Calculated properties

We ran DFT-r2SCAN on Lu2Co3NiSi4 in #24 and found that its average volume per atom is 14 Å³/atom. We ran DFT-r2SCAN on NbW2Mo8 in #12 ((010)-plane biaxial strain: -0.8%) and found that its average volume per atom is 16 Å³/atom. When V5CrAs4 in #83 is calculated with DFT-PBE, the average volume per atom is 15 Å³/atom. We ran DFT-r2SCAN on Ir3Mg4 in #166 (remark: doubtful: it relaxed to a cell whose proportions differ from the given one's by over 8%) and found that its average volume per atom is 17 Å³/atom. When ordered Ta2.5Nb0.5S4 in #6 (under 3 GPa pressure) is calculated with DFT-PBEsol, the average volume per atom is 18 Å³/atom. We ran PET-MAD-S 1.6 (machine-learned potential) on Mg2CdHg4Te7 in #160 and found that its average volume per atom is 35 Å³/atom. We ran SevenNet-0 (machine-learned potential) on MoRh6Ga in #123 ([100] axis strained uniaxially by -1.2%) and found that its average volume per atom is 14 Å³/atom. When HfW2S8 in #164 is calculated with DFT (LDA), the average volume per atom is 23 Å³/atom.